First-principles data

V$_\text{Zn}$[0] (site 2 of 4) in Mg$_4$LaZn$_8$ (No. 12) (26-atom host supercell) was studied in r²SCAN, where its DOS near E$_F$ (about ±0.4 eV) equals 0.322 states/eV per atom.

As$_\text{N}$ in Sc$_2$TiSnN (No. 123) (on 1 of 6 sublattice sites) was studied in r2SCAN+D3(BJ), where its DOS near E$_F$ (about ±0.4 eV) equals 0.812 states/eV per atom.